First-principles data

When an O atom (bonded to 1 In, 1 Ga and 2 Zn; 3.40 Å from the defect) at interstitial H (charge +1; as a hydroxyl; nearest metals Zn at 2.3 Å, Zn at 2.3 Å, Zn at 2.6 Å, Zn at 2.6 Å and In at 2.8 Å) in amorphous InGaZnO4 is calculated with HSE06 on r2SCAN geometries (remark: such values missed their lab check; a learned potential made the glass), the ¹⁷O C_Q is 2.00 MHz.